Calculated properties

With r²SCAN+U, we obtain for Mg2VO3 [P-3m1] a frequency of the highest phonon mode of 698 cm^-1, a mean phonon frequency of 384 cm^-1, a first-moment Debye temperature of 737 K, a largest frequency gap in the phonon band structure of 0 cm^-1, a vibrational energy at 0 K of 71.4 meV per atom and a c$_{v}$ at 298 K of 0.760 kJ/(kg K).

Calculations on Ag2CdSiS4 [I-42m] with r2SCAN yield a frequency of the highest phonon mode of 532 cm^-1, a highest longitudinal-optic mode frequency at the Brillouin zone centre of 532 cm^-1, a mean phonon frequency of 205 cm^-1, a first-moment Debye temperature of 394 K, a largest frequency gap in the phonon band structure of 85 cm^-1 and a vibrational energy at 0 K of 38.2 meV per atom.

Calculations on CsCaP$_{3}$O$_{9}$ [Pnma, #62] with r2SCAN yield a frequency of the highest phonon mode of 1353 cm^-1, a mean phonon frequency of 486 cm^-1, a first-moment Debye temperature of 932 K, a largest frequency gap in the phonon band structure of 110 cm^-1, a vibrational energy at 0 K of 90.3 meV per atom and a c$_{v}$ at 298 K of 0.561 kJ/(kg K).

Calculations on niobium(IV) chloride [C2/m, #12] with r²SCAN+rVV10 yield a frequency of the highest phonon mode of 444 cm^-1, a highest longitudinal-optic mode frequency at the Brillouin zone centre of 444 cm^-1, a mean phonon frequency of 199 cm^-1, a first-moment Debye temperature of 381 K, a largest frequency gap in the phonon band structure of 30 cm^-1 and a vibrational energy at 0 K of 36.9 meV per atom.

Calculations on ZnInRhO$_{4}$ [Imma, #74] with r2SCAN yield a frequency of the highest phonon mode of 640 cm^-1, a highest longitudinal-optic mode frequency at the Brillouin zone centre of 640 cm^-1, a mean phonon frequency of 352 cm^-1, a first-moment Debye temperature of 675 K, a largest frequency gap in the phonon band structure of 22 cm^-1 and a vibrational energy at 0 K of 65.4 meV per atom.

With r2SCAN, we obtain for Ba$_{5}$(BO$_{3}$)$_{3}$F [Pnma, #62] a frequency of the highest phonon mode of 1311 cm^-1, a highest longitudinal-optic mode frequency at the Brillouin zone centre of 1311 cm^-1, a mean phonon frequency of 400 cm^-1, a first-moment Debye temperature of 767 K, a largest frequency gap in the phonon band structure of 285 cm^-1 and a vibrational energy at 0 K of 74.4 meV per atom.